Within r²SCAN, CoFeBi2O8 (Cmmm) (biaxially strained by +0.75% in the (100) plane) is found to have a cell volume per atom of 11.8 Å³ per atom. Within r²SCAN, V4CrMn (P4/mmm) is found to have a length of lattice vector a of 2.893 Å, a c of 8.847 Å, a density of 6.970 g/cc, a mean nearest-neighbour distance of 2.486 Å, a shortest Cr–neighbor distance in the first coordination shell of 2.491 Å and a maximum distance from Cr to its first-shell neighbors of 2.491 Å.